Simulation summary

Task: estimate the r2SCAN+rVV10 with HSE06 band edges result for a cubic GeTe(100)/tetragonal Cu<sub>2</sub>CdGeTe<sub>4</sub>(001) junction.
Answer: band offset VBM(GeTe) − VBM(Cu<sub>2</sub>CdGeTe<sub>4</sub>) 0.406 eV and band offset CBM(GeTe) − CBM(Cu<sub>2</sub>CdGeTe<sub>4</sub>) 0.163 eV